Simulation summary

interstitial Sc solute atom in hydrogenated amorphous silicon carbonitride SiCN:H (39% H), charge 0, mean over cells' lowest sites / r2SCAN (remark: this method missed its lab check; the glass is a bond-switching model) / first-neighbour distance of the Sc atom: 2.01 angstrom
AlAs [F-43m, cubic], substitutional Sc on the Al sublattice at an anti-phase boundary on (110), after sliding sideways from the ideal structure, charge 0 / r2SCAN / nearest-neighbour distance of Sc at the site closest to the fault plane: 2.586 angstrom / shortest interatomic distance to Sc at a site far from the fault: 2.593 angstrom / ΔV_rel at a site remote from the fault plane: 10.7 Å3
Mo [Im-3m, cubic], substitutional Sc on the Mo site at the 1/2⟨111⟩ edge dislocation, Burgers vector 1/2⟨111⟩, line along ⟨112⟩, glide plane (110), one defect per 7.7 Å of line / PBEsol / shortest bond length of Sc at the dislocation core: 2.77 angstrom / Löwdin Q(Sc), core site: 0.25 e / lowest-energy site to core center distance: 1.7 angstrom / excess Voronoi volume of the lowest-energy site, evaluated in the undecorated dislocation core: 15.5 %
Ir [Fm-3m, cubic], substitutional Sc on the Ir site at the 1/2⟨110⟩ edge dislocation, Burgers vector 1/2⟨110⟩, line along ⟨112⟩, glide plane (111), one defect per 9.4 Å of line / PBEsol / shortest bond length of Sc at the dislocation core: 2.65 angstrom / Löwdin Q(Sc), core site: 0.23 e / lowest-energy site to core center distance: 3.4 angstrom / excess Voronoi volume of the lowest-energy site, evaluated in the undecorated dislocation core: 8.3 %
Cu [Fm-3m], Sc on Cu's site at the 1/2⟨110⟩ edge dislocation, Burgers vector 1/2⟨110⟩, line along ⟨112⟩, glide plane (111), one defect per 8.7 Å of line / PBEsol / shortest bond length of Sc at the dislocation core: 2.56 angstrom / Löwdin Q(Sc), core site: -0.09 e / lowest-energy site to core center distance: 4.3 angstrom / excess Voronoi volume of the lowest-energy site, evaluated in the undecorated dislocation core: 5.9 %